According to r2SCAN with spin-orbit coupling, CPb2Sc2Y2 (space group I4/mmm, No. 139) has an E_inv (r2SCAN, negative for inverted bands) of -0.29 eV. At the r2SCAN with spin-orbit coupling level, ITe (space group R-3m, No. 166) shows an E_inv (r2SCAN, negative for inverted bands) of -0.46 eV. At the r2SCAN with spin-orbit coupling level, Bi2Mg2Sr (space group P-3m1, No. 164) shows an E_inv (r2SCAN, negative for inverted bands) of 0.59 eV. At the r2SCAN with spin-orbit coupling level, AgBiO3 (space group R-3, No. 148) shows an E_inv (r2SCAN, negative for inverted bands) of -0.05 eV. At the r2SCAN with spin-orbit coupling level, Au3Bi2Na2Rb (space group R-3m, No. 166) shows an E_inv (r2SCAN, negative for inverted bands) of -0.32 eV. At the r2SCAN with spin-orbit coupling level, HgK2Pt (space group Fm-3m, No. 225) shows an E_inv (r2SCAN, negative for inverted bands) of -0.11 eV. At the r2SCAN with spin-orbit coupling level, tetradymite-type Sb2Te2Se (space group R-3m) shows an E_inv (r2SCAN, negative for inverted bands) of -0.07 eV. According to r2SCAN with spin-orbit coupling, As2Ga2NaRb (space group P-6m2, No. 187) has an E_inv (r2SCAN, negative for inverted bands) of -0.01 eV. At the r2SCAN with spin-orbit coupling level, CaHgSn (space group P63mc) shows an E_inv (r2SCAN, negative for inverted bands) of -1.06 eV. According to r2SCAN with spin-orbit coupling, GeSe2Sn (space group R-3m, No. 166) has an E_inv (r2SCAN, negative for inverted bands) of 0.34 eV. According to r2SCAN with spin-orbit coupling, ScTe2Tl (space group R-3m, No. 166) has an E_inv (r2SCAN, negative for inverted bands) of 0.50 eV. According to r2SCAN with spin-orbit coupling, As2Au3Tl3 (space group R-3m, No. 166) has an E_inv (r2SCAN, negative for inverted bands) of -0.44 eV. At the r2SCAN with spin-orbit coupling level, TlAuS2 (space group I-42d) shows an E_inv (r2SCAN, negative for inverted bands) of -1.45 eV. According to r2SCAN with spin-orbit coupling, BiSe (space group I4/mmm, No. 139) has an E_inv (r2SCAN, negative for inverted bands) of -0.29 eV. At the r2SCAN with spin-orbit coupling level, 1T-HfTe2 shows an E_inv (r2SCAN, negative for inverted bands) of 0.31 eV. According to r2SCAN with spin-orbit coupling, TlBiS2 (space group R-3m) has an E_inv (r2SCAN, negative for inverted bands) of 0.11 eV. At the r2SCAN with spin-orbit coupling level, Ba2Pb (space group P4/nmm, No. 129) shows an E_inv (r2SCAN, negative for inverted bands) of -0.27 eV. At the r2SCAN with spin-orbit coupling level, rock-salt PbTe shows an E_inv (r2SCAN, negative for inverted bands) of 0.10 eV. At the r2SCAN with spin-orbit coupling level, Ba2Au2Te (space group R-3m) shows an E_inv (r2SCAN, negative for inverted bands) of 0.23 eV. At the r2SCAN with spin-orbit coupling level, BaBi2Zn (space group I4/mmm, No. 139) shows an E_inv (r2SCAN, negative for inverted bands) of 0.36 eV. According to r2SCAN with spin-orbit coupling, TlSnS (space group P-3m1) has an E_inv (r2SCAN, negative for inverted bands) of -0.04 eV.